Simulation summary

ωB97X-D3(BJ) gives the complex of V(N(CH3)2)3(HCOO) with HN(CH3)2 formed in the gas-phase protolysis of V(N(CH3)2)4 by HCOOH (calculated as a doublet) an entropy change from the isolated reactants at 298 K and 1 bar of -195.9 J/(mol K), a net Hirshfeld charge on the first reactant moiety of 0.16 e and a total spin population on the atoms of the first reactant of 0.98.
harmonic transition-state theory on r²SCAN+rVV10//rev-vdW-DF2 gives CH3N(CH2)CH2CH2N* → CH2N(CH2)CH2CH2N* + H* on Co/Si-terminated CoSi2(110) (remark: the same calculation in rev-vdW-DF2 missed its lab check on barriers) a log10 kf(200 °C) in s⁻¹ of 2.7, a log10 kf(300 °C) in s⁻¹ of 4.5, a log10 kf(400 °C) in s⁻¹ of 5.7 and a log10 of the site-normalized backward rate constant in s⁻¹ at unit coverages, 300 °C of 5.4.
RPBE//r²SCAN+rVV10 gives the etch step (*O)3SiF + CHF3(g) → (*O)2SiF2 + *OCHF2 (CHF3 breaking the Si-O back bond) on amorphous SiO2 with 4.1 F per nm² (at the Si that starts bonded to F at 1.56, O at 1.61, O at 1.62 and O at 1.64 Å, whose 1.64 Å bond breaks, 1.45 nm² cell) (remark: not checked against measurements; one patch of a glass that a learned potential made; one site of one small amorphous model; the surface is metastable, as it has a lower form) an adsorption energy ΔE_ads of the unreacted species (more negative = more strongly bound) of 0.15 eV, a ΔE (separated reactants → product) of -0.90 eV and an energy of reaction from isolated reactants to product at the most favorable site sampled of -0.91 eV.
HSE predicts that the selenium–vacancy complex (Se(As)–V(Ga)) in zinc-blende GaAs in No. 216 (charge 0, spin 1, about Cs symmetry, nucleus: As with 3 Ga at 2.44 to 2.47 Å, 3.63 Å from the atom with the most spin) (remark: the ground state is unsure; the isotropic part lacks core polarization; in a test radical the isotropic part was over 25% off the all-electron value) has a smallest-magnitude principal value of the ⁷⁵As hyperfine tensor of 209 MHz, a ⁷⁵As principal hyperfine coupling constant of intermediate magnitude of 211 MHz and a largest-magnitude principal value of the ⁷⁵As hyperfine tensor of 326 MHz.
PBEsol with spin-orbit coupling predicts that the NbOI2-type TaOBrI monolayer with Br-bridged metal dimers (Br and I alternating on the bridges) (polar initial guess, then relaxed) (remark: not checked against measurements; it has no polar well) has a valence band maximum relative to the vacuum above (at X) of -5.229 eV and a conduction band edge at Y with respect to the vacuum level above the slab of -4.445 eV.
LAK on r²SCAN geometries gives an O atom (bonded to 1 In and 2 Ga; to 1 In and 3 Ga without the defect; 2.88 Å from the defect) at interstitial H (charge -1; as a hydroxyl; nearest metals Ga at 2.3 Å, In at 2.5 Å, In at 2.5 Å, In at 2.8 Å and Ga at 3.1 Å) in amorphous In-Ga-O with In:Ga = 1:2 (remark: such values missed their lab check; a learned potential made the glass; metals trap two of the electrons, and in HSE06 such forms are almost never as stable as charge +1; includes a lasting rearrangement of the glass) a C_Q (e²qQ/h) of ¹⁷O of 4.32 MHz.
r²SCAN predicts that interstitial H near the SiO2/4H-SiC interfaces on both polar faces (model 3) (2.3 Å into the 4H-SiC from interface 2, the C face, (000-1), of 4H-SiC against SiO2, bonded to 1 C at charge +1, bonded to 3 Si at charge -1) (remark: one site in one model; its depth differs with its charge; the same calculation in HSE06 missed its lab check) has an effective correlation energy U (negative for negative-U behavior), charge state 0 of -1.10 eV.
RPBE//rev-vdW-DF2 predicts that adsorbed N(CH3)2 on Al/Cu-terminated η2-CuAl(001), axes b < c < a (1.23 nm² surface supercell) (remark: not checked against measurements; the surface itself rearranges; may be far too high, as forms that rebuild the surface were set aside) has an adsorbate formation energy, averaged over all adsorbates at 6.5/nm², with respect to CH4(g), NH3(g) and H2(g) of 3.18 eV.
RPBE predicts that a single B atom adsorbed on clean TaC(100) (remark: not checked against measurements) has a ΔE_ads from the free atom (negative = exothermic) of -4.512 eV.
rev-vdW-DF2//r²SCAN+rVV10 gives CoCp(CO)2 adsorbed on aminated monoclinic HfO2(001), with 3.8 bridging NH2 and 3.8 bridging OH per nm² (coverage 0.95 per nm², reacted: CoC7H7NO2 (with NH2 from the surface, on Hf)) (remark: not checked against measurements; the surface is metastable, as it has a lower form; other products may be lower) a reactive adsorption energy relative to the gas-phase molecule (negative = exothermic) of -0.54 eV.
HSE06 ΔSCF on r²SCAN geometries predicts that an O atom (neighbours Ga at 1.86 Å (which has 5 O), In at 2.15 Å (6 O), In at 2.15 Å (6 O), In at 2.27 Å (6 O)) in amorphous In-Ga oxide (In:Ga = 3:1) (defect-free, quenched sample 6) (remark: not checked against measurements; a learned potential made the glass) has an O 1s XPS binding energy shift vs. the mean over O atoms in the defect-free film of 0.18 eV.
TASK gives N substituting for O near the a-Al2O3/a-InGa3Zn2O8 interface (a-InGa3Zn2O8 side of interface 1, d = 6.3 Å) (remark: one site in one model; shallow levels aren't counted; includes a wider rearrangement of the stack; a more oxidized form may be more stable) an equilibrium trap charge state with EF at Ev of a-InGa3Zn2O8 of 5 e and a stable charge state with the Fermi level at the conduction band minimum of a-InGa3Zn2O8 of -1 e.
all-electron r²SCAN ΔSCF on r²SCAN+rVV10 geometries gives an N atom (bonded to N and 2 C) of gaseous 1,1-dimethylhydrazine (Me2NNH2) (isolated molecule) a N 1s CLS relative to N coordinated to 3 H in an isolated NH3 molecule of 0.05 eV.
transition-state theory on RPBE with PBEsol's prefactor predicts that a single Sn adatom at a densely packed step edge of V(110) (remark: the same calculation in r2SCAN+rVV10 missed its lab check on barriers) has a hop frequency per pathway along the bottom of the step at 25 °C of 6e+08 s⁻¹, a hop frequency per pathway along the bottom of the step at 100 °C of 3e+09 s⁻¹, a hop frequency per pathway along the bottom of the step at 250 °C of 1.9e+10 s⁻¹ and a hop frequency per pathway along the bottom of the step at 400 °C of 5.3e+10 s⁻¹.
GGA-PBEsol predicts that randomly placed Nb atoms on Al sites in Al in Fm-3m (12.0 per 100 lattice sites) has a root-mean-square displacement of atoms from their ideal lattice positions of 0.08 Å and an ε_max, largest principal strain against the volume-matched perfect crystal, in any cell, ±2 pp of 0.9 %.
HSE gives Ga-vacancy defect near the interface of a pseudomorphically strained Al0.5Ga0.5N epilayer on GaN(0001) (3.6 Å into the GaN from interface 1 (Ga-face (0001) GaN against Al0.5Ga0.5N), site bonded to 4 N) (remark: one site in one model; the defect moves or rebonds away from this site) a total spin moment in charge state +2 of 1 μB, a d_min(N–N) across the vacancy, q = +2 of 1.43 Å and a max. Hirshfeld spin per atom (N, q = +2) of 0.42 μB.
HSE gives the magnesium–magnesium complex (Mg(B)–Mg(B)) in BN in No. 216 (charge 0, spin 1, about C2v symmetry, nucleus: B with 4 N at 1.50 to 1.63 Å, 3.44 Å from the atom with the most spin, mean of 2 alike) (remark: probably depends on the cell's size; in a test radical the isotropic part was over 25% off the all-electron value) a boron-11 hyperfine tensor eigenvalue closest to zero of -4.96 MHz, a middle ¹¹B hyperfine tensor eigenvalue (ordered by magnitude) of -6.12 MHz, a ¹¹B principal hyperfine component Azz (largest in magnitude) of -6.42 MHz and a core spin-polarisation contribution to the ¹¹B Fermi contact term of 0.15 MHz.
GGA-PBEsol gives orthorhombic Pbcn Hf0.5Zr0.5O2 (in-plane cell vectors of the polar phase's (101) plane scaled by +2% biaxial strain, own orientation of lowest energy, one special quasi-random Hf16Zr16O64 cell) (remark: not checked against measurements) an energy referenced to the polar Pca21 film of 67.1 meV per formula unit.
ωB97M-V/C-PCM//B3LYP-D4 predicts that the transformation of Br2 plus Zn(OH)(SH)(H2O)2 into SHBr plus ZnBr(OH)(H2O)2 under aqueous conditions (pure water as a continuum only, non-dissociated solutes at 1 mol/L) (remark: checked against only a few measurements) has a free energy of reaction ΔGr (T = 25 °C) of -99.3 kJ/mol.
PBEsol (partly with r²SCAN force constants) + T-matrix and Boltzmann transport gives interstitial aluminum (Al(i)) in c-Si (defect charge +2, spin moment 1 μB, 1×10²⁰ defects per cm³, phonon-electron scattering not included) (remark: the same calculation in r2SCAN missed its lab check on dopants that give free carriers; leaves out scattering by the defect's spin or reorientation) a mean phonon relaxation rate due to defect scattering at 1 THz of 0.047 ns⁻¹, a mean phonon relaxation rate due to defect scattering at 1.5 THz of 0.31 ns⁻¹, a mean phonon relaxation rate due to defect scattering at 2 THz of 1.4 ns⁻¹, a mean phonon relaxation rate due to defect scattering at 3 THz of 61 ns⁻¹, a mean phonon relaxation rate due to defect scattering at 4 THz of 51 ns⁻¹ and a mean phonon relaxation rate due to defect scattering at 6 THz of 70 ns⁻¹.
r²SCAN predicts that a Ga atom (with a share of the trapped electrons; neighbours O at 1.87, 1.88 and 1.89 Å; nearest metal In at 2.76 Å; 1.61 Å from the defect) at an O vacancy with one H 2.5 Å away (charge -1; as H on metal; the missing O was bonded to 2 In and 1 Ga; the metals nearest to the vacant site are In at 1.4 Å, Ga at 1.6 Å, In at 2.2 Å, In at 3.2 Å and In at 3.5 Å) in amorphous In-Ga-Zn-O (In:Ga:Zn = 10:1:1) (remark: a learned potential made the glass; metals trap two of the electrons, and in HSE06 such forms are almost never as stable as charge +1) has an increase in s-electron count within the atomic sphere relative to the same atom without the defect of 0.06.
r²SCAN gives polar orthorhombic (Pca21) Hf0.5Zr0.5O2 with Sc on 12.5% of the cation sites and compensating vacancies on 3.12% of the O sites (clamped to the polar phase's (001) plane at +2% biaxial strain, in its own lowest orientation, one quasi-random Hf14Zr14Sc4O62 cell) (remark: not checked against measurements) a calculated energy gap (counting any defect levels) of 4.07 eV.
RPBE on r²SCAN+rVV10 geometries gives a wurtzite Al0.67Sc0.33N(0001) thin-film capacitor with its top and bottom Mo(110) electrodes shorted together (8 cation planes thick, ordered alloy with zigzag chains of the rarer cation, bcc Mo strained to fit the film, single domain, with Y in place of all the outermost cations at its top interface) (remark: not checked against measurements; an interface reacted; an energy is sensitive to spin) an energy asymmetry between the polar states, E(Pup) − E(P_down) of 0.19 J/m².
r²SCAN+rVV10 gives (Ca, Ti) co-doped layered hexagonal Al0.75Sc0.25N with 8.33% Ca and 8.33% Ti on the cation sites, layers held flat (no applied stress, one SQS realization with cell contents Al28Sc12Ti4Ca4N48) a V per cation of 22.50 Å³ and a lattice parameter ratio c/a of 1.249.
r²SCAN ΔSCF predicts that the calcium–scandium complex (Ca(Ga)–Sc(Ga)) in wurtzite GaN (charge -1, atom: Sc with 4 N at 2.00 to 2.09 Å, part of the defect) (remark: such values missed their lab check, which had only other elements) has a Sc 2p core-level binding energy shift relative to substitutional Sc on the Ga site in charge state 0 of -0.65 eV, an initial-state component of the Sc 2p XPS chemical shift, referenced to scandium substituting for gallium in the 0 charge state of -0.65 eV and a Sc 2p XPS shift due to final-state effects (referenced to scandium substituting for gallium in the 0 charge state) of 0.00 eV.
HSE06 (partly with r²SCAN force constants) + T-matrix and Boltzmann transport gives interstitial As in wurtzite AlN in P63mc (neutral, 1 unpaired electron, 1e20 defects/cm³) (remark: the same calculation in r2SCAN missed its lab check; leaves out scattering by the defect's spin or reorientation) an avg. phonon-defect scattering rate (ΔIFC only, f = 2 THz) of 1.1 ns⁻¹, an avg. phonon-defect scattering rate (ΔIFC only, f = 3 THz) of 7.1 ns⁻¹, an avg. phonon-defect scattering rate (ΔIFC only, f = 4 THz) of 39 ns⁻¹, an avg. phonon-defect scattering rate (ΔIFC only, f = 6 THz) of 200 ns⁻¹, an avg. phonon-defect scattering rate (ΔIFC only, f = 8 THz) of 180 ns⁻¹ and an avg. phonon-defect scattering rate (ΔIFC only, f = 12 THz) of 180 ns⁻¹.
r²SCAN+rVV10 predicts that Ga on Sn's site beside a vacancy of S in free-standing monolayer 1T-SnS2 (remark: such values missed their lab check) has a transition level ε(+2/+1) measured from the VBM of -0.80 eV, a transition level ε(+2/+1) measured down from the CBM of 2.75 eV, a vacuum-aligned ε(+2/+1) of -7.91 eV, a transition level ε(+1/0) measured from the VBM of 1.40 eV, a transition level ε(+1/0) measured down from the CBM of 0.55 eV and a vacuum-aligned ε(+1/0) of -5.71 eV.
harmonic transition-state theory on rev-vdW-DF2 predicts that the elementary step CH3O* → CH3* + O* on the Al/Cu-terminated θ-CuAl2(101) surface (remark: this method missed its lab check on barriers) has a log10 kf(200 °C) in s⁻¹ of -0.7, a log10 kf(300 °C) in s⁻¹ of 1.8, a log10 kf(400 °C) in s⁻¹ of 3.6 and a log10 of the site-normalized backward rate constant in s⁻¹ at unit coverages, 300 °C of -9.4.
r²SCAN+rVV10 predicts that polar orthorhombic (Pca21) Hf0.5Zr0.5O2 with Ba on 3.12% of the cation sites and compensating vacancies on 1.56% of the O sites ((111) film at 0% biaxial strain, one quasi-random Zr16Hf15BaO63 cell, uniform polarization reversal with the polar and spacer layers swapping roles) has an average anion displacement during polarization switching, measured against the cations of 0.540 Å and an average dynamical charge per anion along the switching path of -1.96 e.
HSE06 on r²SCAN geometries gives an O atom (neighbours Ga at 1.82 Å (which has 4 O), Ga at 1.82 Å (3 O), In at 2.16 Å (6 O); 3.1 Å from the defect) at an O vacancy with one H 2.3 Å away (charge 0; as H on metal; the missing O was bonded to 1 Ga and 2 Zn; the metals nearest to the vacant site are Ga at 1.6 Å, Zn at 2.0 Å, Zn at 2.7 Å, Ga at 3.0 Å and Ga at 3.7 Å) in underdense amorphous InGaZnO4 of density 5.53 g/cm³ (remark: a learned potential made the glass; the structure isn't a minimum in HSE06; it may ionize in a larger cell; this form is never the stable one in HSE06) a s-projected atomic spin population (PAW sphere) of 0.006 electrons and an α minus β p-electron population in the atom's PAW sphere of 0.035 electrons.
r²SCAN predicts that Sc on W's site in W in Pm-3n (the lowest of the inequivalent sites) (remark: not checked against measurements) has a solution energy of Sc relative to bulk Sc of 0.66 eV.
r²SCAN+rVV10 predicts that a wurtzite GaN (0001) film sandwiched between short-circuited VO2-terminated SrVO3(001) electrodes (8 cation planes thick, cubic perovskite SrVO3 strained to fit the film, abrupt single-domain model, planes counted from the interface that the polarization points away from) (remark: not checked against measurements; an electrode reconstructed) has an electronic density of states D(EF) in cation layer 1 of 0.024 per eV per cation, an electronic density of states D(EF) in cation layer 2 of 0.0019 per eV per cation, an electronic density of states D(EF) in cation layer 3 of 0.00028 per eV per cation, an electronic density of states D(EF) in cation layer 4 of 8.6e-05 per eV per cation, an electronic density of states D(EF) in cation layer 5 of 0.00017 per eV per cation and an electronic density of states D(EF) in cation layer 6 of 0.00073 per eV per cation.